DFT results

Formula	Symmetry	Method	ΔHf [eV atom⁻¹]
Mn4Pt15Ga	P4/mmm	DFT-r2SCAN	-0.50
FePt3Cu2	Cmmm	DFT-r2SCAN	-0.27
Na5Mo2F13	C2/m, no. 12	r²SCAN+U	-2.95
C9H15F6N3O3PRe	P21, no. 4	r²SCAN+rVV10	-0.83
Ti8FeZn3	P4/mmm, no. 123	DFT-r2SCAN	-0.16
Zr2Nb4Ge3C3	C2/c, no. 15	DFT-r2SCAN	-0.70
La2Rh3In	R-3m	DFT-r2SCAN	-0.74
C9H13CuIN9S3	P-1, no. 2	r²SCAN+rVV10	-0.01
BaCa2La	P4/mmm, no. 123	DFT-r2SCAN	0.07
Ag4ZnIn2	C2/m, no. 12	DFT-r2SCAN	0.01
CaY3Rh4	P4/mmm, no. 123	DFT-r2SCAN	-0.76
TlCr2RhO8	P-3m1	DFT-r2SCAN	-1.52
C12H10Br3N2Sb	P-1, no. 2	r²SCAN+rVV10	-0.09
Mo4BeB3	Pmm2	DFT-r2SCAN	-0.47
Hf2Pd9Al	P4/mmm, no. 123	DFT-r2SCAN	-0.81
Rb3Ga(IO3)6	P-1	DFT-r2SCAN	-0.83
Cs3NdDy2Te6	C2/m, no. 12	r²SCAN+rVV10	-1.67
Cu3Ag2	P4/nmm, no. 129	DFT-r2SCAN	0.05
Cs2ThSnTe4	P2/m, no. 10	r²SCAN+rVV10	-1.18
LaMg6Ge2	P4/mmm, no. 123	DFT-r2SCAN	-0.34
BaAg3Sn2	C2/m, no. 12	DFT-r2SCAN	-0.30
BaSrCaBr6	P-31c, no. 163	r²SCAN+rVV10	-2.37
Ce2Te5	Cmcm, no. 63	r²SCAN+rVV10	-1.32
C10H16N2S2	C2/c, no. 15	r²SCAN+rVV10	-0.10
C14H14ClNO5	P21, no. 4	r²SCAN+rVV10	-0.26
Ba4RhTeI2	P2/m, no. 10	r²SCAN+rVV10	-1.41
C15H17NO4	P-1, no. 2	r²SCAN+rVV10	-0.30
CeRu2CP	Cmcm	DFT-r2SCAN	-0.74
LaNdS2F2	P4mm, no. 99	DFT-r2SCAN	-3.41
CrAgAu6	P4/mmm, no. 123	DFT-r2SCAN	-0.06
Ti2V5W5	P3m1, no. 156	DFT-r2SCAN	-0.04
Cu2SeF	C2/m, no. 12	DFT-r2SCAN	-0.71